Calculated properties

Task: estimate the r2SCAN+rVV10 result for monoclinic AgInTeS [Cc, monoclinic].
Answer: field gradient Vzz (Te) -28.3 ×10²¹ V/m², field gradient's asymmetry (Te) 0.55, field gradient Vzz (S) -6.19 ×10²¹ V/m², field gradient's asymmetry (S) 1, quadrupole coupling size (S) 10.4 MHz and highest NQR line (S) 5.99 MHz

Q: What does r2SCAN+rVV10 give for monoclinic TlAgCd2Cl8 [P2/m, monoclinic]?
A: The field gradient Vzz (Tl) is 18.4 ×10²¹ V/m², the field gradient's asymmetry (Tl) is 0.11, the field gradient Vzz (Ag) is 1.10 ×10²¹ V/m², the field gradient's asymmetry (Ag) is 0.16, the field gradient Vzz (Cd) is 4.60 ×10²¹ V/m² and the field gradient's asymmetry (Cd) is 0.53.

Q: What does r²SCAN give for tetragonal Rh8Al [I4/mmm, tetragonal]?
A: The field gradient Vzz (Al) is 0.21 ×10²¹ V/m², the field gradient's asymmetry (Al) is 0.00, the quadrupole coupling size (Al) is 0.729 MHz and the highest NQR line (Al) is 0.219 MHz.

Q: What does r2SCAN+U give for tetragonal CrSnAsO6 [P42nm, tetragonal]?
A: The field gradient Vzz (Cr) is 1.07 ×10²¹ V/m², the field gradient's asymmetry (Cr) is 0.27, the quadrupole coupling size (Cr) is 3.87 MHz, the highest NQR line (Cr) is 1.96 MHz, the field gradient Vzz (Sn) is -4.63 ×10²¹ V/m² and the field gradient's asymmetry (Sn) is 0.71.